Calculated properties

| compound | space group | case | functional | remark | result |
|---|---|---|---|---|---|
| a-SiO2 surface at a free OH coverage of 1.4 per nm² | - | one impact of a neutral 5 eV Cl atom, incident along the normal, aimed at a point 0.1 Å from the highest Si atom, on a line that passes 1.28 Å from O at the top and 1.96 Å from H 0.1 Å above the top, slab at 0 K | r²SCAN molecular dynamics | the total energy wasn't well conserved; one trajectory, not a mean; a learned potential made the glass | kinetic energy of the atoms that stay (at the run's end, after 477 fs) 1.51 eV; gain in potential energy (at the run's end, after 477 fs) 1.22 eV; energy carried off by the damping that stands for the surrounding solid (at the run's end, after 477 fs) 2.43 eV |
| bare monoclinic HfO2(-111) | - | reaction H2S → SH* + H* (dissociative adsorption), 1.31 nm² cell | HSE06-D3(BJ)//r²SCAN+rVV10 | r2SCAN+rVV10 missed its lab check on barriers | activation barrier (from the adsorbed state) 0.02 eV; transition-state energy (relative to the separated reactants) -0.93 eV; reverse barrier 0.52 eV |
| monoclinic zirconia | P21/c, monoclinic | Au_{Zr}, N↑ − N↓ equivalent to 1 μB at q = +2 and 0 μB at q = +1, higher-lying local minimum at q = +1 | DFT-r2SCAN | one charge would lose its carrier to a band; the host also self-traps holes; such energies were too low in their lab check | vertical photoionization energy (hole release from charge +2) 0.67 eV |
| magnesium oxide (MgO) | - | Ga_{Mg}–Ga_{Mg} center, -1 charge state, S = 1/2, approximate C2h symmetry | DD-PBE0 on HSE06 geometries | this charge is never the stable one | net spin on all the Ga atoms 0.52 electrons; net spin on all the Mg atoms 0.02 electrons; net spin on all the O atoms 0.46 electrons |
| gallium nitride (GaN) | - | Mn_{Ga}–F_{i} center, charge +1, spin 1, about Cs symmetry, nucleus: F with 1 Mn at 1.85 Å and 2 Ga at 2.03 Å, part of the defect, 1.85 Å from the atom with the most spin | DD-PBE0 on HSE06 geometries | may be spin-contaminated | isotropic ¹⁹F hyperfine coupling a 19.5 MHz; axial ¹⁹F hyperfine coupling b (A∥ = a + 2b) -7.33 MHz; net spin on the atom (in its Voronoi cell) -0.003 electrons |
| SiH4* + I* → SiH3* + HI* on Si-terminated tetragonal MoSi2(112) at a precoverage of 5.6 I/nm² | - | slab cell with a surface area of 1.24 nm² | harmonic transition-state theory on rev-vdW-DF2 | this method missed its lab check on clean surfaces' barriers; the surface itself rearranges; the layer rearranges into a higher form than its reference, and a lower one may exist; the search may have missed a lower arrangement of the layer | log10 of the forward rate constant in s⁻¹ (200 °C, per site at unit coverages) -1.9; log10 of the forward rate constant in s⁻¹ (300 °C, per site at unit coverages) 0.5; log10 of the forward rate constant in s⁻¹ (400 °C, per site at unit coverages) 2.3 |
| chlorinated α-Al2O3(0001) (terminal Cl: 5.1 per nm², bridging OH: 5.1 per nm²) | - | reaction O-H* + Hf(NEtMe)4 → O-Hf(NEtMe)3* + HNEtMe (first ligand exchange), in-plane supercell area 1.37 nm² | ωB97M-V//r²SCAN+rVV10 | r2SCAN+rVV10 missed its lab check on barriers; other bonds change too; the path ends above the lowest product, and the step's own rise may be far lower | overall barrier (largest rise from any state to a later one, desorption included) 2.62 eV |
| Mo(NH3)I3 adsorbed on Mo/N-terminated β-Mo2N(001) | - | - | RPBE//rev-vdW-DF2 | the same calculation in rev-vdW-DF2 missed its lab check; close to its periodic image, so may depend on the cell's size; some starts fell apart, so it may be short-lived | formation energy (against Mo(s), HI(g), NH3(g) and H2(g)) -3.51 eV |
| amorphous ZrO2 on amorphous Al2O3 | - | O atom (bonded to 4 Zr at 2.08 to 2.40 Å; 2.6 Å from the defect's centre; 6.0 Å into the amorphous ZrO2 from the interface) at an O vacancy (charge +2; 5.7 Å into the amorphous ZrO2 from the interface) in a stack | PBEsol ΔSCF on HSE06 geometries | atoms' shifts narrowly missed their lab check; one small model of the interface; includes a wider rearrangement of the stack | core-level O 1s binding-energy shift (relative to the same atom without the defect) -0.17 eV; initial-state part of the O 1s shift (relative to the same atom without the defect) 0.01 eV; final-state (screening) part of the O 1s shift (relative to the same atom without the defect) -0.18 eV |
| C_Si–H complex near the Si(001)/Si4O5N2 interface | - | distance from interface 1 into the Si: 3.5 Å | TASK | one site in one model; one charge is only metastable; the same calculation in HSE06 missed its lab check | transition level above valence band of Si (+1/0) -0.02 eV |
| silicon (111) surface with one OH bonded to every outermost atom | - | surface Si atom (bonded to 3 Si, and to O of the adsorbate; 2.4 Å below the adsorbate-free surface's top heavy atom) beside reacted MoO2Cl2 (split into Cl2MoO (on O) and O (on Si)), at a coverage of 0.87/nm² | r²SCAN ΔSCF on r²SCAN+rVV10 geometries | its lab check passed, but had no case like this; an idealized termination; other products may be lower | core-level Si 2p3/2 binding energy (from the vacuum level of the adsorbate-free surface, calibrated to one measured line) 104.38 eV; core-level Si 2p3/2 binding-energy shift (relative to the substrate's own line) 0.76 eV; initial-state part of the Si 2p3/2 shift (relative to the substrate's own line) 0.47 eV; final-state (screening) part of the Si 2p3/2 shift (relative to the substrate's own line) 0.29 eV |
| the gas-phase ligand exchange HfHI3 + SiH4 → HfH2I2 + SiH3I | - | - | transition-state theory with Eckart tunneling on PW6B95-D3(BJ)//ωB97X-D3(BJ) | not checked against measurements | log10 of the rate constant in cm³ molecule⁻¹ s⁻¹ (100 °C, high-pressure limit) -25.9; log10 of the rate constant in cm³ molecule⁻¹ s⁻¹ (200 °C, high-pressure limit) -22.5; log10 of the rate constant in cm³ molecule⁻¹ s⁻¹ (300 °C, high-pressure limit) -20.8; log10 of the rate constant in cm³ molecule⁻¹ s⁻¹ (400 °C, high-pressure limit) -19.7 |